DFT results

r2SCAN run on ordered TiGe0.5Si1.5 (space group C222, #21), +1.5% strain applied along the [001] axis finished: atomic volume = 15 Å3/atom
PBEsol run on TaNb2P3 (space group Fdd2, #43), sheared by +3% between the [010] and [001] axes (remark: doubtful: the gap is so narrow that the bands may be crossed or inverted) finished: calculated bandgap energy = 0.0 eV
WC run on ordered Sc0.75In0.25N (space group Pm-3m, #221), (001) in-plane biaxial strain of -1.6% finished: energy relative to the unstrained structure = 8.200 meV per atom, half-trace of the in-plane stress tensor (compression negative) = -7.177 GPa
PBE run on Ba3ZrTi2O9 (space group Cmm2, #35) finished: atomic volume = 14 Å3/atom
optB88-vdW run on LaH2 (space group Fm-3m, #225), keeping the LuH2 lattice finished: lowest ω_opt(Γ) (< 0 if imaginary) = 1221 cm-1
PW91 run on MnFePd (space group I4mm, #107), sheared by +3.6% between the [001] and [100] axes finished: magnetization M = 0.0 Bohr magnetons per atom
PBEsol run on AlB2-type ErSi2, -1% strain applied along the [0001] axis finished: mean strain normal to the load axis = 0.574 %
optB88-vdW run on Sn3S2Se (space group C2/m, #12), -1% strain applied along the [001] axis finished: calculated lowest direct band-gap energy E_dir = 0.204 eV
PBE run on NiTa2 (space group Fm-3m) finished: heat of formation = 0.3 eV atom⁻¹
WC run on SnO2 (space group P4_2/nmc, #137) (remark: doubtful) finished: hole effective mass (harmonic mean over directions) = 1.073 m_0
r2SCAN run on Hf3GeO8 (space group Cmmm, #65) (remark: doubtful) finished: hole effective mass (harmonic mean over directions) = 0.863 m_0
r2SCAN run on Cd2HgS3 (space group I-4m2, #119), (001) in-plane biaxial strain of +2% finished: lowest ω_opt(Γ) (< 0 if imaginary) = 31.76 cm-1
r2SCAN run on Bi2Te3, two-dimensional structure finished: E_vac − E_CBM = 4.4 eV
PBE run on Hg4SSeTe2 (space group R3m, #160), keeping the Cd4SSeTe2 lattice finished: average nearest-neighbor distance = 2.707 Å, average distance from the Hg site to its 4 nearest neighbors = 2.754 Å
PBE run on VAl5 (space group R-3c, #167), (0001) in-plane biaxial strain of -1% finished: a = 4.895 Å, c = 26.21 Å, mass density = 3.404 g cm⁻³, average nearest-neighbor distance = 2.707 Å, shortest Al–neighbor distance in the first coordination shell = 2.707 Å, distance from Al to its farthest first-shell neighbor = 2.943 Å
rev-vdW-DF2 run on Al2SeS (space group P-6m2) finished: B0 = 33 GPa